Calculated properties

According to ωB97X-D3(BJ), gaseous Hf(NMe2)3(OSiH3)⁺ (doublet, cation of: tris(dimethylamido)(siloxo)hafnium) has a center-to-ligand d_min(Hf–N) of 2.001 Å, a longest Hf–N distance from the central atom to a ligand of 2.229 Å, a hafnium–oxygen distance of 1.929 Å, a narrowest N–Hf–N angle of 99 deg, a widest angle at hafnium between two Hf–N bonds of 116 deg and a narrowest N–Hf–O angle of 104 deg.